Calculated properties

We ran HSE06-D3(BJ) on r2SCAN+rVV10 geometries on one H2 molecule on free-standing monolayer 1H-MoS2 with two neighbouring S vacancies in the upper face (in the upper-side physisorption well) (remark: the molecule can also react with the sheet) and found that its calculated Γ–Γ electronic gap with 79 membrane atoms per supercell is 1.47 eV.